DFT results

1. fragmentation of adsorbed AlH(CH3)2Br into AlH(CH3)Br and CH3 adspecies on Al-terminated Al3Ti(110): RPBE//rev-vdW-DF2 (remark: this method puts whole depositions too far uphill) reaction energy (each species adsorbed separately) -0.30 eV
2. RhF6/AlH3(N(CH3)3) thermal ALD process for Rh on Rh(111), doses: 10 Pa for 2 s then 100 Pa for 10 s, with 5 s purges: a mean-field microkinetic model on rev-vdW-DF2 (worse than guessing on published processes) (remark: this model missed its lab check; no growth of Rh, with solid C favoured; that may be false, as this functional puts deposition too far uphill; the co-reactant alone keeps depositing its own metal) net Rh growth per cycle (300 °C) 0.00 atoms/nm²
3. amorphous InGaZnO4, O atom (neighbours Ga at 1.85 Å (which has 4 O), In at 2.05 Å (5 O), Zn at 2.09 Å (5 O); 2.68 Å from the defect) at an O vacancy (charge +2; the missing O was bonded to 1 In, 1 Ga and 1 Zn; nearest metals Ga at 2.3 Å, In at 2.5 Å, Zn at 2.7 Å, Ga at 2.7 Å and Ga at 3.2 Å), 1 eV broadening, energy scale calibrated to ZnO's measured peak: r2SCAN with half a core hole (remark: not checked against measurements; a learned potential made the glass) peak cross-section of the O K-edge absorption (1st of 3 peaks) 1.19 Mb, peak cross-section of the O K-edge absorption (2nd of 3 peaks) 0.89 Mb, peak cross-section of the O K-edge absorption (3rd of 3 peaks) 0.55 Mb
4. the gas-phase dissociative electron attachment e⁻ + Zr(NCO)4 → Zr(NCO)3 + NCO⁻: r2SCAN-D4//ωB97X-D3(BJ) (remark: not checked against measurements) thermochemical threshold energy at 0 K 1.72 eV
5. Si(100)-(2×1), with one H on each dimer atom, acetic acid adsorbed, 1.18 nm² cell: transition-state theory on HSE06-D3(BJ)//r2SCAN+rVV10 (remark: not checked against measurements) log10 of the rate constant of molecular desorption in s⁻¹ (150 °C) 12.8
6. vapor-phase conversion of NbF5 to Nb(N(CH3)2)F4 by protonolysis with HN(CH3)2 (byproduct HF): r2SCAN-D4//ωB97X-D3(BJ) (remark: the same calculation in ωB97M-V missed its lab check on transition metals' reaction enthalpies) reaction enthalpy at 298 K 46.9 kJ/mol
7. clean TiN(100) surface, reaction [C4H9S]* + WF6 → F* + [C4H9S]WF5 at a full inhibitor layer of butanethiol (bound by BuSH → C4H9S* + ½ H2; 5.6 per nm²), less one molecule per cell,, 1.78 nm² surface unit cell, gas-phase pressure of 10 Pa: transition-state theory on optB88-vdW//r2SCAN+rVV10 (remark: not checked against measurements; an unconfirmed saddle; other bonds change too; the reference layer relaxed to a lower form; with estimated vibrations) log10 of the net rate per site in s⁻¹, ignoring competing reactions (250 °C) -0.5, log10 of the net rate per site in s⁻¹, ignoring competing reactions (400 °C) -0.6, log10 of the net rate per site in s⁻¹, ignoring competing reactions (550 °C) -0.6
8. a-InGaO (In:Ga = 2:1), O atom (neighbours Ga at 1.86 Å (which has 4 O), Ga at 1.91 Å (5 O), In at 2.32 Å (6 O); 2.77 Å from the defect) at an O vacancy (charge +1; the missing O was bonded to 2 In and 2 Ga; nearest metals Ga at 1.8 Å, Ga at 1.9 Å, In at 2.6 Å, In at 2.9 Å and Ga at 3.4 Å): LAK on r2SCAN geometries (remark: not checked against measurements; a learned potential made the glass; this form is never the stable one in HSE06) isotropic ¹⁷O hyperfine coupling -31.3 MHz, principal ¹⁷O hyperfine value (smallest in size) -21.0 MHz, principal ¹⁷O hyperfine value (middle in size) -21.4 MHz, principal ¹⁷O hyperfine value (largest in size) -51.4 MHz
9. single Ti atom on a suspended 1T-PtSe2 monolayer containing a single Pt vacancy: RPBE on r2SCAN+rVV10 geometries (remark: the same calculation in r2SCAN+rVV10 missed its lab check; may not be converged; the atom pulls one of the sheet's from its place) energy relative to the free atom (at the transition state for passing through) -4.77 eV
10. the aqueous cleavage of the Si-C bond of SiF3-CH3 (a cluster model of a low-k organosilicate) by OH⁻ with N(CH3)4⁺, 3 further explicit waters, etchant at 1 mol/L, its parts already together, associative path: ωB97M-V/SMD//B3LYP-D4 (remark: this method missed its lab check) Gibbs energy of the reactant complex relative to the separated reactants (25 °C) 33.1 kJ/mol, Gibbs energy of the first transition state relative to the separated reactants (Si-O forms and H transfer, 25 °C) 38.0 kJ/mol, Gibbs energy of the intermediate relative to the separated reactants (adduct, 25 °C) -54.7 kJ/mol, Gibbs energy of the second transition state relative to the separated reactants (Si-O forms, Si-C breaks and H transfer, 25 °C) 91.1 kJ/mol, Gibbs energy of the product complex relative to the separated reactants (25 °C) -155.0 kJ/mol
11. reaction Ir(Cp)* + O* → Ir(cyclo[CCHCHCHCH])* + OH* on Ir(211): harmonic transition-state theory on rev-vdW-DF2 (remark: this method missed its lab check on barriers) log10 of the forward rate constant in s⁻¹ (200 °C, per site at unit coverages) 1.6, log10 of the forward rate constant in s⁻¹ (300 °C, per site at unit coverages) 3.6, log10 of the forward rate constant in s⁻¹ (400 °C, per site at unit coverages) 5.0, log10 of the backward rate constant in s⁻¹ (300 °C, per site at unit coverages) 4.4
12. a-InGaO (In:Ga = 3:1), In atom (neighbours O at 2.10, 2.14, 2.16, 2.20, 2.38 and 2.47 Å; nearest metal In at 3.17 Å; 4.55 Å from the defect) at an O vacancy (charge +1; the missing O was bonded to 1 In and 2 Ga; nearest metals Ga at 1.7 Å, In at 2.1 Å, Ga at 2.4 Å, Ga at 2.7 Å and Ga at 3.5 Å): LAK on r2SCAN geometries (remark: not checked against measurements; a learned potential made the glass; the isotropic part lacks core polarization; this form is never the stable one in HSE06) isotropic ¹¹⁵In hyperfine coupling 58.7 MHz, principal ¹¹⁵In hyperfine value (smallest in size) 55.9 MHz, principal ¹¹⁵In hyperfine value (middle in size) 56.4 MHz, principal ¹¹⁵In hyperfine value (largest in size) 63.7 MHz
13. Ca2MgPt2 (space group Immm), relaxed using the r2SCAN functional, a the shortest axis and c the longest: LAK + Boltzmann transport with a constant mean free path (remark: not checked against measurements) transverse orbital magnetoresistance Δρ/ρ (averaged over three axes, with field times mean free path at 100 T nm) 1.0 %, transverse orbital magnetoresistance Δρ/ρ (averaged over three axes, with field times mean free path at 1000 T nm) 29 %, longitudinal orbital magnetoresistance Δρ/ρ (averaged over three axes, with field times mean free path at 100 T nm) 0.47 %, longitudinal orbital magnetoresistance Δρ/ρ (averaged over three axes, with field times mean free path at 1000 T nm) 10 %
14. the reaction Ru(dmpd)* → Ru(CH3C(CH2)CC(CH2)CH3)* + H* on Ru(10-11), dmpd: 2,4-dimethylpentadienyl: rev-vdW-DF2 (remark: this method missed its lab check) activation barrier from the adsorbed reactant 0.80 eV
15. AlCl3(ad) → AlCl2(ad) + Cl(ad) on Al/Ni-terminated NiAl(110) precovered with 12.8 × 10¹⁴ Al atoms/cm², surface cell area 0.94 nm²: optB88-vdW//rev-vdW-DF2 (remark: the same calculation in rev-vdW-DF2 missed its lab check on clean surfaces' barriers; the barrier may be too high, as the path starts above the reactants' lowest state; the surface itself rearranges) activation barrier from the adsorbed reactant 0.55 eV, energy of the transition state relative to the gas-phase reactant -1.17 eV, energy of the transition state less that on the clean surface, both relative to the gas 0.16 eV
16. a shorted capacitor of tetragonal (P4mm) BaTiO3 (001) between Cr(001) electrodes, 16 cation planes thick, ending in TiO2 below and BaO above, bcc Cr strained to fit the film, single domain, polarized away from the top interface, reached by spontaneous reversal from the opposite polarity: LDA on r2SCAN+rVV10 geometries (remark: not checked against measurements; carriers spilled into the film in r2SCAN+rVV10, so barriers and fields reflect a pinned band edge, not the interface) out-of-plane electric field in the film (negative if it opposes the polarization) 1.7 MV/cm